Task: estimate the B2GP-PLYP-D3(BJ)//ωB97X-D3(BJ) result for the reaction SiF2(NiPr2)(g) + e⁻ → SiF2(g) + NiPr2⁻(g) (remark: not checked against measurements).
Answer: Eth (thermochemical, 0 K) 1.32 eV